Computed values

Within DFT-PBEsol, Pd5Se (space group C2/m) is found to have an average DOS within approximately ±0.2 eV of the Fermi level of 0.739 states/eV per atom.
Within DFT-r2SCAN, dibarium nitride(11-20) surface (space group R-3m, rhombohedral) (d_slab = 9.9 Å) is found to have a workfunction of 2.1 eV.
Within r2SCAN+SOC, Li1 Se2 Zr1(10-10) surface (space group P-3m1, trigonal) (d_slab = 9.6 Å) is found to have a calculated VBM–CBM gap of 0.0 eV.
A manganese dopant on a nickel site in Cu1 Ni1 Ti4 (space group P4/mmm, tetragonal) (site fraction 1/4) was studied in r2SCAN+rVV10, where its average DOS within approximately ±0.4 eV of the Fermi level equals 0.763 states/eV per atom.